Computed values

## BeC2N2 (space group P-43m)
a learned potential, quasi-harmonic to first order, on a structure that the potential relaxed and DFT didn't results
orientationally averaged coefficient of linear thermal expansion α at 300 K from a machine-learned interatomic potential: -8.7 10⁻⁶/K
mean α_L (ML potential, 300–1000 K): -7.1 10⁻⁶/K
average Grüneisen parameter at 300 K from a machine-learning potential: -0.93
constant-volume temperature derivative of pressure at 300 K from a machine-learned force field: -1.60 MPa/K
α_a(300 K) from a machine-learned interatomic potential: -8.7 10⁻⁶/K
b-axis CTE at 300 K (ML potential): -8.7 10⁻⁶/K

## CdBiO3 (space group R3)
DD-r2SCANH with spin-orbit coupling results
calculated energy band gap: 1.69 eV

## IOF3 (space group P2_12_12_1)
hybrid DFT (HSE06) results
calculated energy band gap: 4.85 eV

## In7N (space group P-4m2)
r2SCAN+rVV10 results
formation enthalpy: 0.02 eV per atom

## PaLuRa2O6 (space group Fm-3m)
DFT (r2SCAN) results
ion-clamped dielectric constant: 4.18
lowest zone-center optical phonon frequency: -72 cm-1
highest phonon frequency at Γ with the non-analytical term correction: 756 cm-1

## SnPbBa (space group P-3m1)
r2SCAN+rVV10 results
average volume per atom: 36.2 Å^3/atom

## TiSiS4 (space group I-4)
r2SCAN+D4 results
magnetic moment per atom: 0.00 μB/atom

## Ge2Sb2Te (space group R-3m)
r2SCAN+rVV10 results
density: 6.79 g cm⁻³
cohesive energy per atom: 3.12 eV per atom
density of states at the Fermi level: 0.476 per eV per atom